First-principles data

compound	system	functional	result
first-formed intermediate in the aqueous reaction of HF with the SiGe model cluster SiH2(GeH3)-GeH3 that cleaves the silicon–germanium bond	6 further explicit waters, etchant at 1 mol/L, associative path; at this point: adduct	B3LYP-D4/C-PCM	Si–Ge(leaving group) distance 2.508 angstrom; Si–F distance to the incoming group 1.950 angstrom; ∠(new ligand–central atom–leaving group) 176 deg
aqueous-phase intermediate of the oxidation of Si(GeH3)(OH)2-GeH3, a SiGe cluster model, at its Si-Ge bond by the HO2⁻ anion	1 further explicit water, etchant at 1 mol/L, multistep oxidation; at this point: adduct	B3LYP-D4/C-PCM	Si–Ge(leaving group) distance 2.445 angstrom
first intermediate in the aqueous oxidation of the Si-Ge bond of SiH(OH)2-GeH3 (a cluster model of SiGe) by H2O2 with F⁻	3 further explicit waters, etchant at 1 mol/L, its parts already together, multistep oxidation; at this point: adduct	B3LYP-D4/C-PCM	Si–Ge(leaving group) distance 2.409 angstrom; Si–F distance to the incoming group 1.789 angstrom; ∠(new ligand–central atom–leaving group) 88 deg
first transition state for Si–Ge bond cleavage in Si(OH)3-Ge(SiH3)3 (SiGe cluster model) by HF in water	3 further explicit waters, etchant at 1 mol/L, associative path; at this point: Si-F forms	B3LYP-D4/C-PCM	Si–Ge(leaving group) distance 2.382 angstrom; imaginary frequency magnitude 165 cm^-1; r(Si–F, forming) 2.209 angstrom; angle between the incoming and leaving groups at the reaction center 81 deg